PET-OMat-S (machine-learned potential) predicts that Li_{i}^{×} in RbNaIrF6 (space group P312, #149) (27-site supercell, all Δμ = 0 relative to the elemental phases) has a ΔEf of -3.26 eV.

PET-OMat-S (machine-learned potential) predicts that V_{Cr}^{×} in CrPt2Al (space group P4/mmm, #123) (32-site supercell, all Δμ = 0 relative to the elemental phases) has a ΔEf of 0.55 eV.

SevenNet-0 (machine-learned potential) predicts that V_{Cu}^{×} in ScCu2Al3 (space group P6/mmm, #191) (36-site supercell, all Δμ = 0 relative to the elemental phases) has a ΔEf of 0.85 eV.

DFT-r2SCAN predicts that Zn_{Ag}^{×} (14-fold site) in LaAg9Zn3 (space group P-1, #2) (26-site supercell, all Δμ = 0 relative to the elemental phases) has a ΔEf of 0.07 eV.

DFT-r2SCAN predicts that O_{i}^{×} in Zr5Cu3 (space group P4/mmm, #123) (Zr-rich case, periodic cell with 32 atoms) (remark: doubtful: a label or description may not fit the structure that was computed) has a ΔEf of -4.77 eV.

r²SCAN+SOC predicts that a neutral He interstitial in Cs2MgPb (space group Cmcm) (32-atom cell, from the pure elements) (remark: doubtful: it includes the strain energy of another functional's geometry) has a ΔEf of 0.47 eV.

DFT-r2SCAN gives V_{Si}^{×} (next to 4 Si) in ordered Ge0.375Si0.625 (space group P-4m2, #115) (Ge-rich case, periodic cell with 32 atoms) a ΔEf of 3.75 eV.

AM05 predicts that a neutral N interstitial in Ca3NTe (space group Pm-3m) (40-atom cell, from the pure elements) (remark: doubtful: it includes the strain energy of another functional's geometry) has a ΔEf of -1.22 eV.

DFT-HSE06 gives H_{i}^{×} in Sr8ZnBi5 (space group I-4, #82) (28-site supercell, all Δμ = 0 relative to the elemental phases) (remark: doubtful: it includes the strain energy of another functional's geometry) a ΔEf of -0.63 eV.

DFT (LDA) gives V_{N}^{×} (site 5 of 5) in Hf3Zr3CN5 (space group P3m1, #156) (36-site supercell, all Δμ = 0 relative to the elemental phases) (remark: doubtful: it includes the strain energy of another functional's geometry) a ΔEf of 4.25 eV.

DFT-PBEsol predicts that Au_{i}^{×} in Ti3AuC (space group Pm-3m, #221) (40-site supercell, all Δμ = 0 relative to the elemental phases) has a ΔEf of 3.16 eV.

DFT (LDA) predicts that V_{Te}^{×} in Cs2TeI4 (space group I4/mmm, #139) (28-site supercell, all Δμ = 0 relative to the elemental phases) (remark: doubtful: it includes the strain energy of another functional's geometry) has a ΔEf of 1.89 eV.

PET-OMat-S+D3(BJ) (machine-learned potential) predicts that a neutral Cs vacancy (11-fold site) in Cs2Sb (space group Pnma) (48-atom cell, Cs-rich) has a ΔEf of 0.74 eV.

rVV10 gives V_{B}^{×} in MgB2F8 (space group C2/m, #12) (33-site supercell, all Δμ = 0 relative to the elemental phases) a ΔEf of 13.14 eV.

DFT-r2SCAN gives Ag_{Zr}^{×} in CsRbAg2ZrTe4 (space group P2, #3) (36-site supercell, all Δμ = 0 relative to the elemental phases) a ΔEf of 4.96 eV.

DFT-r2SCAN gives Ga_{In}^{×} (site 2 of 3) in ordered In0.6Ga0.4N (space group R3m, #160) (30-site supercell, all Δμ = 0 relative to the elemental phases) a ΔEf of -1.16 eV.